orthorhombic CuSb2Au (space group Cmmm), at the lattice parameters of AgSb2Au by PBE -> density of states within about 0.2 eV of the Fermi level 0.425 states/eV per atom, mean Fermi velocity 11.04 10⁵ m/s
tetragonal TlLiOS (space group P4/nmm) by PBE+D3(BJ) (remark: doubtful) -> density of states within about 0.2 eV of the Fermi level 0.106 states/eV per atom
tetragonal HfZr2N3 (space group I4/mmm) by r2SCAN -> density of states within about 0.2 eV of the Fermi level 0.304 states/eV per atom
NbMo2S3Se3, sheet, +0.5% biaxial strain in its plane by GFN1-xTB (tight binding) -> density of states within about 0.2 eV of the Fermi level 0.728 states/eV per atom, energy relative to the unstrained cell 0.382 meV/atom, mean in-plane stress, positive in tension 0.428 N/m
tetragonal TaAl (space group P4/mmm), +1% [001] uniaxial strain by PBEsol (remark: doubtful) -> density of states within about 0.2 eV of the Fermi level 0.347 states/eV per atom
orthorhombic Cu2GeSe3 (space group Imm2), +1% isotropic strain within the (001) plane by r2SCAN -> density of states within about 0.2 eV of the Fermi level 0.138 states/eV per atom
NaWO2 (space group R-3m) by PBE -> density of states within about 0.2 eV of the Fermi level 0.231 states/eV per atom, mean Fermi velocity 6.938 10⁵ m/s
monoclinic SnPtS2Te2 (space group P2/m), -1.5% isotropic strain within the (001) plane by TPSS -> density of states within about 0.2 eV of the Fermi level 0.244 states/eV per atom